Simulation summary

At the HSE06 level, the yttrium zinc phosphide YZn3P3 (space group P6_3/mmc) shows a calculated minimum direct band gap of 1.97 eV and a calculated band gap including spin-orbit coupling of 0.77 eV.
At the HSE06 level, PbPuO5 (space group C2/c) shows a calculated minimum direct band gap of 1.89 eV and a calculated band gap including spin-orbit coupling of 1.77 eV.
According to r2SCAN, Ca1 Li1 O9 P3 (space group P-1) has a calculated minimum direct band gap of 6.60 eV.
At the r2SCAN level, Au1 O8 Rb1 S2 (space group C2/m) shows a calculated minimum direct band gap of 1.71 eV and a calculated band gap including spin-orbit coupling of 1.76 eV.